Simulation summary

Calculations on K2CdZr3S8 (R3m) with r2SCAN+rVV10 yield a distance to the next valence band of 0.48 eV.
Calculations on K2Cd2O3 (P2_1/c) with r²SCAN yield a distance to the next valence band of 0.00 eV.
Calculations on KNaAl2O(AsO4)2 (Pnma) with r²SCAN yield a distance to the next valence band of 0.00 eV.
With r2SCAN+rVV10, we obtain for SiAsCl (R3m) a distance to the next valence band of 0.00 eV.
With r²SCAN, we obtain for SrPtTeO6 (P312) a distance to the next valence band of 0.10 eV.
Calculations on wurtzite BeSe with r²SCAN yield a distance to the next valence band of 0.00 eV.
Calculations on LaTiO2N (P1) with r²SCAN yield a distance to the next valence band of 0.61 eV.
With r2SCAN+rVV10, we obtain for Rb2SmAcTe4 (P2/m) a distance to the next valence band of 0.00 eV.
With r²SCAN, we obtain for BaCu2SiSeS3 (P1) a distance to the next valence band of 0.42 eV.
With r²SCAN, we obtain for NaAcTiO4 (P4/nmm) a distance to the next valence band of 0.00 eV.
Calculations on Sm3NS3 (Pnma) with r²SCAN yield a distance to the next valence band of 0.00 eV.
Calculations on RaPdTeO6 (P312) with r²SCAN yield a distance to the next valence band of 0.24 eV.